Calculated properties

According to rev-vdW-DF2, HCOOH* → HCOO* + H* on Cp-precovered Mo(110) (2.3 Cp/nm²) (1.75 nm² cell) (remark: not checked against measurements) has a Δ_rE for separately adsorbed species of -1.31 eV.

According to r2SCAN, an O atom (bonded to 3 In; to 4 In without the defect; 3.55 Å from the defect) at interstitial H (charge -1; as a hydroxyl; nearest metals In at 2.6 Å, In at 2.7 Å, In at 2.8 Å, In at 2.9 Å and In at 3.1 Å) in amorphous In-Ga oxide (In:Ga = 3:1) (remark: not checked against measurements; a learned potential made the glass; it may ionize in a larger cell; metals trap two of the electrons, and in HSE06 such forms are almost never as stable as charge +1; without the cell's charged background, about 0.2 eV higher per unit of positive charge; with the core hole its sign may differ) has an O 1s XPS binding energy shift (initial-state approximation) referenced to the mean of all O sites in the defect-free film of -0.17 eV and an O 1s binding energy shift in the initial-state approximation, relative to the same atom without the defect of -0.12 eV.

According to HSE06 (partly with r²SCAN force constants) + T-matrix and Boltzmann transport, As at the Hf position in monoclinic HfO₂ [#14] (charge -1, no free-carrier scattering, 1e20 defects/cm³) (remark: the same calculation in r2SCAN missed its lab check on dopants that give free carriers; the defect's scattering is probably a little low; the host's anharmonic force constants fit less well than usual) has a defect contribution to the mean phonon scattering rate at 1.5 THz of 1.6 ns⁻¹, a defect contribution to the mean phonon scattering rate at 2 THz of 5.3 ns⁻¹, a defect contribution to the mean phonon scattering rate at 3 THz of 27 ns⁻¹, a defect contribution to the mean phonon scattering rate at 4 THz of 57 ns⁻¹, a defect contribution to the mean phonon scattering rate at 6 THz of 60 ns⁻¹ and a defect contribution to the mean phonon scattering rate at 8 THz of 94 ns⁻¹.

At the LAK on r²SCAN geometries level, an In atom (bonded to 6 O; 3.98 Å from the defect) at an O vacancy (charge +2; the missing O was bonded to 2 In and 2 Zn; nearest metals In at 2.2 Å, In at 2.4 Å, Zn at 2.7 Å, Zn at 2.9 Å and Zn at 3.1 Å) in non-crystalline InGaZnO₄ formed by cooling at 270 kelvin per picosecond (remark: such values missed their lab check, which had only other elements; a learned potential made the glass; the sign means little, as η is near 1) shows a ¹¹⁵In C_Q of -260 MHz.

According to r²SCAN+rVV10//rev-vdW-DF2, CHCHCHCCHCO on Ir(111) (remark: the same calculation in rev-vdW-DF2 missed its lab check) has a ΔE_form with CH₄, H₂O and H₂ gases as the energy reference of 6.03 eV.

According to PW6B95-D3(BJ)//ωB97X-D3(BJ), the gas-phase activation of CH₄ by Rh(acac) to give the oxidative addition product RhH(acac)(CH₃) (acac: acetylacetonate) (remark: the same calculation in ωB97M-V missed its lab check on transition metals' reaction enthalpies; a ground state's spin is unsure) has a reaction enthalpy ΔH_r (298 K) of -25.6 kJ mol⁻¹.

According to r²SCAN ΔSCF, the C-vacancy pair (C_O–V_O) in corundum (Al₂O₃) (charge +2, atom: C with 1 O at 1.75 Å and 3 Al at 1.96 to 2.13 Å, part of the defect) (remark: such values missed their lab check) has a C 1s BE shift due to initial-state effects, relative to the C-on-Al defect at q = +1 of -6.37 eV.

At the PBEsol level, polar orthorhombic (Pca21) HfO2 with Sn on 3.12% of the cation sites and uncompensated vacancies on 3.12% of the O sites (stress-free, one quasi-random Hf31SnO62 cell, uniform polarization reversal with the polar and spacer layers swapping roles) (remark: not checked against measurements; another path to the same state is lower) shows a polarisation switching barrier of 87.6 meV per formula unit.